Simulation summary

Task: estimate the LAK on r2SCAN geometries result for an H atom (neighbours In at 1.78 Å (which has 4 O), In at 2.36 Å (5 O); nearest O at 2.45 and 2.60 Å) at an O vacancy holding two H (charge +2; as one H on metal and a hydroxyl; the missing O was bonded to 3 In and 1 Zn; nearest metals In at 2.0 Å, Zn at 2.3 Å, In at 2.4 Å, In at 2.8 Å and Zn at 2.8 Å) in amorphous indium gallium zinc oxide with an atomic ratio of In:Ga:Zn = 2:1:3 (remark: such values missed their lab check, which had only other elements; a learned potential made the glass).
Answer: C_Q (e²qQ/h) of ²H 0.051 MHz and electric-field-gradient (EFG) asymmetry η 0.20

Task: estimate the r2SCAN+rVV10 result for the reaction Al(N2H4)* + 3 F* → Al vacancy + AlF3(N2H4)(g) at a top Al atom (originally bonded to 3 F and 3 O) on fluorine-passivated α-Al2O3(0001) with 10.2 fluorine atoms per nm² (on a reconstructed surface, cell area 1.37 nm²) (remark: not checked against measurements; the surface has many rebuilt forms, and lower ones may exist).
Answer: E_des(etch product) 5.60 eV

Task: estimate the LAK on r2SCAN geometries result for an In atom (bonded to 4 O; 3.61 Å from the defect) at an O vacancy with one H 2.5 Å away (charge -1; as H on metal; the missing O was bonded to 4 In; the metals nearest to the vacant site are In at 1.9 Å, In at 2.0 Å, In at 2.0 Å, In at 2.4 Å and In at 3.7 Å) in amorphous indium gallium zinc oxide with an atomic ratio of In:Ga:Zn = 4:1:1 (remark: such values missed their lab check, which had only other elements; a learned potential made the glass; the structure isn't a minimum in HSE06; it may ionize in a larger cell; metals trap two of the electrons, and in HSE06 such forms are almost never as stable as charge +1; includes a lasting rearrangement of the glass).
Answer: ¹¹⁵In NQCC (C_Q) -256 MHz

Task: estimate the ωB97M-V//r2SCAN+rVV10 result for the reaction Te (adatom) + As (top layer) → Te (top layer) + As (adatom) (an adatom's exchange into the top layer) on clean AlAs (110) facet (periodic surface cell, 1.36 nm²) (remark: not checked against measurements).
Answer: energy barrier 0.70 eV and reverse activation barrier Ea(rev) 0.50 eV

Q: What does r2SCAN+rVV10 give for a short-circuited Ru(0001)/ZrO2(001)/Ru(0001) capacitor with a polar Pca2_1 film (8 cation planes thick, hcp Ru strained to fit the film, abrupt single-domain model, polarization counted from cubic fluorite, polarized from bottom to top, with one O moved from the film's outermost layer into the electrode at the top interface, one per 80 Å², neutral cell, planes counted from the interface that the polarization points away from) (remark: not checked against measurements; the electrode is strained by up to 5.5%)?
A: The LDOS at EF (cation plane 1) is 0.056 per eV per cation, the LDOS at EF (cation plane 2) is 0.0034 per eV per cation, the LDOS at EF (cation plane 3) is 0.00020 per eV per cation, the LDOS at EF (cation plane 4) is 1.8e-05 per eV per cation, the LDOS at EF (cation plane 5) is 4.9e-05 per eV per cation and the LDOS at EF (cation plane 6) is 0.00057 per eV per cation.

Q: What does DFT-r2SCAN give for an unsaturated bond on a Si atom bonded to three other Si atoms, close to the interface of Al2O3 on Si(001) (0.9 Å into the Si from interface 1, the upper (001) face of Si against Al2O3, total charge +1, reaction: Si-H → bare Si + H in a nearby bond) (remark: one path at one site in one model; the products have a lower arrangement; the same calculation in HSE06 missed its lab check)?
A: The backward barrier is 0.41 eV.

Task: estimate the PBEsol ΔSCF on HSE06 geometries result for an O atom (bonded to 1 H at 0.97 Å and 3 Hf at 2.15 to 2.35 Å; bonded to the added H; 4.4 Å into the amorphous Hf0.5Zr0.5O2 from the interface) at interstitial H (charge +1; 4.6 Å into the amorphous Hf0.5Zr0.5O2 from the interface) in a stack of bilayer of a-Hf0.5Zr0.5O2 on top of a-SiO2 (remark: atoms' shifts narrowly missed their lab check; one small model of the interface).
Answer: O 1s chemical shift from the average binding energy in the bulk-like region of the amorphous Hf0.5Zr0.5O2 in the absence of the defect 1.99 eV, initial-state contribution to the O 1s core-level shift relative to the mean line position inside defect-free amorphous Hf0.5Zr0.5O2 1.19 eV and screening contribution to the O 1s binding-energy shift with respect to the average inside the a-Hf0.5Zr0.5O2 without the defect 0.80 eV

Q: What does DFT-HSE06 give for a Ga dangling bond (backed by three N) with Ge in place of the Ga near the interface of HfO2 on GaN(0001) (HfO2/GaN interface 1, gallium-polar (0001) orientation of the GaN, 0.7 Å into the GaN) (remark: one site in one model)?
A: The net spin magnetic moment in charge state +1 is 1 μ_B, the d_min of the Ge atom (bond to N, q = +1) is 1.900 Å, the partial charge of the germanium atom from intrinsic atomic orbitals, charge state +1 is 0.98 e and the maximum Hirshfeld spin moment on a single atom (Ge), charge state +1 is 0.53 μ_B.

Task: estimate the HISS result for O vacancy with added N near the amorphous Al2O3/amorphous InGaZnO4 interface (a-InGaZnO4 side of interface 2, d = 6.6 Å) (remark: one site in one model; a metastable level in HSE06; the glass itself may hold the carrier; the defect moves or rebonds away from this site; includes a wider rearrangement of the stack; an unsure charge correction; the same calculation in HSE06 missed its lab check).
Answer: (+5/+4) charge transition level above the VBM of amorphous InGaZnO4 2.90 eV and (+4/+3) charge transition level above the VBM of amorphous InGaZnO4 3.24 eV

Task: estimate the DFT-r2SCAN result for an O atom (bonded to 3 Ga; 2.78 Å from the defect) at an O vacancy (charge +2; the missing O was bonded to 3 Ga; nearest metals Ga at 2.2 Å, Ga at 2.2 Å, Ga at 2.8 Å, Ga at 2.9 Å and Ga at 3.5 Å) in amorphous In-Ga oxide (In:Ga = 1:1) (remark: such values missed their lab check; a learned potential made the glass).
Answer: C_Q(¹⁷O) 5.39 MHz and electric-field-gradient (EFG) asymmetry η 0.38

Q: What does harmonic transition-state theory on rev-vdW-DF2 give for AlH2Br* → AlHBr* + H* on the Al-terminated D0₂₃ ZrAl3(110) surface (remark: this method missed its lab check on barriers)?
A: The log₁₀ of the forward rate constant kf (s⁻¹) at 200 °C is 10.0, the log₁₀ of the forward rate constant kf (s⁻¹) at 300 °C is 10.6, the log₁₀ of the forward rate constant kf (s⁻¹) at 400 °C is 11.1, the log₁₀(k_−1/s⁻¹), reverse step, per site with θ = 1 for each reacting adsorbate, T = 300 °C is 11.7 and the log10 of the reactive sticking probability at 300 °C is 0.0.

Task: estimate the DFT-PBEsol result for NaCl-type AlN with 25% Mg and 25% Hf substitution on the cation sublattice (fully relaxed, single Al24Mg12Hf12N48 SQS) (remark: the same calculation in r2SCAN+rVV10 missed its lab check).
Answer: total energy difference with respect to the wurtzite phase -92.1 meV per formula unit

Q: What does r2SCAN on HSE06 geometries give for substitutional S on the O site in tetragonal rutile tin dioxide (net charge +1, spin state S = 1/2, defect symmetry ~C2v) (remark: this charge is never the stable one)?
A: The summed spin population Σρ(O) is 0.33 electrons, the summed spin population Σρ(S) is 0.69 electrons and the summed spin population Σρ(Sn) is -0.02 electrons.

Task: estimate the HSE06 on r2SCAN geometries result for an O atom (bonded to 1 In, 1 Ga and 1 Zn; 3.83 Å from the defect) at an O vacancy with one H 3.4 Å away (charge -1; as H on metal; the missing O was bonded to 2 In, 1 Ga and 1 Zn; the metals nearest to the vacant site are In at 1.5 Å, In at 1.8 Å, In at 2.6 Å, In at 2.8 Å and Ga at 3.4 Å) in amorphous In-Ga-Zn oxide (In:Ga:Zn = 2:3:1) (remark: such values missed their lab check; a learned potential made the glass; metals trap two of the electrons, and in HSE06 such forms are almost never as stable as charge +1).
Answer: C_Q(¹⁷O) -4.99 MHz

Task: estimate the RPBE//rev-vdW-DF2 result for the step Ti(CH3)Cl3* + H* → Ti(CH3)Cl2* + HCl* on the C54 TiSi2(131) surface terminated by Si/Ti (setting a < b < c) (remark: the path's real top is probably higher; probably too high; only an estimate, as no saddle converged; a reactant or product has no intact minimum).
Answer: Ea relative to separately adsorbed reactants 2.14 eV

Q: What does DFT-r2SCAN give for cubic BN (F-43m) with a 6.25% Be fraction on the B sublattice (5.3×10²¹ cm⁻³) (periodic neutral impurities, r2SCAN lattice of the undoped host) (remark: not checked against measurements)?
A: The ⟨Δa/a⟩ expected on full cell relaxation is 0.450 %, the ratio of linear lattice strain to dopant concentration, ε/N is 0.85 Å3 and the computed Eg(strained) − Eg(unstrained) for the dopant-induced lattice strain alone is -0.018 eV.

Task: estimate the DFT-r2SCAN result for As on N's site next to B on Ga's site in wurtzite GaN in P63mc (charge 0, Cs symmetry, local vibrational mode: the 5th highest of 5, mostly of atoms other than the defect's B, in a phonon gap).
Answer: fraction of the mode's kinetic energy on one As atom 2.02 Å from the defect B atom 0.40, modal KE fraction (nearby Ga, higher value of 2) 0.27 and squared amplitude of the normalized mass-weighted eigenvector on a nearby Ga atom (smaller value of 2 such atoms) 0.09

Task: estimate the RPBE at r2SCAN's lattice result for the Al–vacancy complex (Al_Sc–v_Sc) in cubic scandia (charge 0, C1 symmetry, local vibrational mode: the 2nd highest of 2 found about its light atoms, mostly of atoms other than the defect's Al and O) (remark: its lab check passed, but had no case like this; may lie within the host's longitudinal optical band).
Answer: harmonic vibrational frequency 712 cm-1

Task: estimate the PBEsol ΔSCF on r2SCAN+rVV10 geometries result for a C atom (bonded to 3 H and C; one of 2 alike) of intact adsorbed iPrOH on clean (001) face of HfO2 in the monoclinic phase (adsorbate coverage of 0.95 per nm²) (remark: its lab check passed, but had no case like this; the surface is metastable, as it has a lower form; at best metastable, as a reacted form is lower; a bond of the surface opens).
Answer: binding energy Eb of the carbon 1s level with respect to the vacuum level of the surface without adsorbates (calibrated to one measured line) 290.62 eV

Task: estimate the r2SCAN-D4//rev-vdW-DF2 result for solid Ba(C11H21N2)2 (C11H21N2 has SMILES CC(=CC(C)=NC(C)C)[N-]C(C)C) (molecular solid, space group: C2/c, formula units per primitive cell: 2, packing: hypothetical, from the Sr analog) (remark: the same calculation in rev-vdW-DF2 missed its lab check on differences between like compounds).
Answer: Δ_subH at 298 K 130.0 kJ mol⁻¹

Task: estimate the PBEsol on HSE06 geometries result for the F–Ge complex (F_O–Ge_Zr) in monoclinic zirconium dioxide (charge 0, spin 1/2, on the O site with 3 Zr at a mean 2.09 Å, about C1 symmetry, nucleus: O with 1 Ge at 1.89 Å and 3 Zr at 2.18 to 2.32 Å, 1.89 Å from the atom with the most spin) (remark: this charge is never the stable one).
Answer: a_iso(¹⁷O) -28.9 MHz, anisotropic ¹⁷O hyperfine coupling constant b (A∥ = a + 2b) -6.94 MHz, ¹⁷O quadrupolar coupling constant CQ -3.54 MHz and spin density integrated over the atom's Voronoi cell 0.047 electrons

Task: estimate the DFT-r2SCAN result for iridium oxide in P42/mnm (rutile type, shear system (010)[001], other stress components held at zero) (remark: run without spin, though a magnetic state lies lower at the highest stress).
Answer: strain normal to the shear plane at 42% shear strain 3.8 %

Task: estimate the DD-PBE0 on HSE06 geometries result for Ag on Zn's site next to N on O's site in wurtzite ZnO in P63mc (charge +1, spin 1/2, about Cs symmetry) (remark: this charge is never the stable one; the ground state is unsure).
Answer: summed spin population Σρ(Ag) -0.04 electrons, summed spin population Σρ(N) 0.95 electrons, summed spin population Σρ(O) 0.27 electrons and summed spin population Σρ(Zn) -0.18 electrons

Q: What does DFT-r2SCAN give for a Ga atom (bonded to 5 O; to 4 O without the defect; 2.98 Å from the defect) at interstitial H (charge -1; as H on metal; nearest metals Ga at 1.6 Å, Zn at 1.8 Å, Ga at 3.0 Å, Ga at 3.1 Å and Ga at 3.2 Å) in a-Ga-Zn-O (cation ratio Ga:Zn = 2:1) (remark: not checked against measurements; a learned potential made the glass; usually not the lowest form at this charge; includes a lasting rearrangement of the glass; without the cell's charged background, about 0.2 eV higher per unit of positive charge; with the core hole its sign may differ)?
A: The Ga 1s binding energy shift in the initial-state approximation, relative to the Ga mean in the pristine film is -0.09 eV and the initial-state chemical shift of the Ga 1s XPS binding energy from the same atom's defect-free value is 0.00 eV.